DFT results

Q: What does PBEsol give for H3 Lu3 Se1 Te2 [R32] (remark: doubtful)?
A: The effective mass of electrons is 0.22 m₀.

Q: What does HISS give for the (11-20) face of Ag3 Al1 [P-6m2] (8.7 Å thick film)?
A: The work function φ is 4.24 eV.

Q: What does r2SCAN give for a substitutional Hf impurity at the Zr site (Hf_Zr) (site 2 of 2) in N5 Ti1 Zr4 [R-3m] (25% Hf doping)?
A: The DOS within ~0.4 eV of EF is 0.343 states/eV per atom.

Task: estimate the HSE06 result for the (101) face of Ge2 Hf1 Ta2 [P4/mbm] (12.5 Å thick film).
Answer: calculated band gap 0.00 eV

Q: What does r2SCAN give for Hg2 Se1 Te2 Zn1 [P3m1]?
A: The a is 4.433 Å and the c lattice constant is 10.97 Å.

Q: What does r2SCAN give for the (11-20) face of Pt1 U1 [R-3m] (8.5 Å thick film) (remark: doubtful: the cell isn't fully relaxed)?
A: The DOS within ~0.2 eV of EF is 1.243 states/eV per atom, the spin polarization near the Fermi level is 40.85 % and the largest local magnetic moment (spin contribution) is 2.751 μB.

Task: estimate the mBEEF result for a substitutional Te impurity at the Se site (Te_Se) (site 1 of 5) in Cd4 Mg2 S1 Se5 [Pm] (1 in every 10 substituted) (remark: doubtful: it includes the strain energy of another functional's geometry).
Answer: substitutional energy 0.59 eV

Q: What does MS-B86bl give for the (11-20) surface of SrPuO4 [R-3m] (7.8 Å film)?
A: The largest local magnetic moment (spin contribution) is 2.859 μB.

Q: What does LDA give for a neutral Mg-on-In antisite in Mg3Rh2PdIn3 [P-62m] (27-atom cell, from the pure elements) (remark: doubtful: it includes the strain energy of another functional's geometry)?
A: The formation energy E_f is 0.08 eV.

Q: What does r2SCAN give for a substitutional Ag impurity at the Pd site (Ag_Pd) in Ca1 Mg8 Pd4 [C2/m] (1 in every 8 substituted)?
A: The DOS within ~0.4 eV of EF is 0.412 states/eV per atom.

Task: estimate the r2SCAN result for a substitutional W impurity at the Co site (W_Co) in Al1 Co2 Ta1 [Fm-3m] (1 in every 16 substituted).
Answer: substitutional energy 2.20 eV

Q: What does r2SCAN+rVV10 give for the (100) face of Cl5 Cs1 Pb2 [Immm] (4.3 Å thick film)?
A: The surface formation energy is 0.24 J/m2.

Q: What does PBEsol give for a neutral Co monovacancy (V_Co) in Co2 Rh7 [P-31m] (supercell of 27 atoms, under rhodium-rich conditions) (remark: not the ground state)?
A: The formation energy E_f is 2.21 eV.

Q: What does HISS give for the (10-10) face of Bi2 Sb1 Te1 [R-3m] (8.0 Å thick film)?
A: The calculated band gap is 0.00 eV.

Q: What does rev-vdW-DF2 give for TaNb3S8 [R3m]?
A: The ΔHf is -1.21 eV/atom.

Task: estimate the LDA result for the (100) face of Au2 Mg3 Zn2 [Cmmm] (10.1 Å thick film) (remark: doubtful: it includes the strain energy of another functional's geometry).
Answer: surface formation energy 1.17 J/m2

Q: What does rev-vdW-DF2 give for Br1 Ni1 Te1 [P-1]?
A: The a is 3.642 Å, the unit cell dimension b is 6.595 Å, the c lattice constant is 6.628 Å, the D_calc is 6.537 g/cm³, the average nearest-neighbor distance ⟨dNN⟩ is 2.538 Å and the mean interatomic distance between nickel and its 6 nearest neighbouring atoms is 2.552 Å.

Q: What does HSE06 give for Na substituting for Sr in SrAuSbSe3 [P21/m] (1 in 4) (remark: doubtful: it includes the strain energy of another functional's geometry)?
A: The substitutional energy is 2.29 eV.

Task: estimate the r2SCAN result for Sr substituting for Ca in CaLaPd5P2 [P4/mmm] (1 in 4).
Answer: DOS within ~0.4 eV of EF 0.239 states/eV per atom

Q: What does SevenNet-0 (machine-learned potential) give for Mg1 Ni2 Zr1 [Fm-3m]?
A: The volume is 15.3 Å^3/atom.

Task: estimate the r2SCAN result for a substitutional Cu impurity at the Ru site (Cu_Ru) in B1 P2 Ru3 Sc3 [P-62m] (11.1% Cu doping).
Answer: a 6.537 Å, c lattice constant 3.436 Å, average of the 12 shortest interatomic distances from the doping site 2.699 Å and relative change in mean atomic volume 0.153 %

Task: estimate the HSE06 result for As1 Cl5 Fr2 [I4mm].
Answer: a 7.967 Å and c lattice constant 9.654 Å

Q: What does HSE06 give for the (110) face of Cu1 Ni4 Pt5 [P4/mmm] (3.8 Å thick film)?
A: The magnetic moment per atom is 0.65 μB/atom.

Q: What does PBEsol give for C1 N2 O1 Zr4 [Cmmm]?
A: The volume is 12.1 Å^3/atom.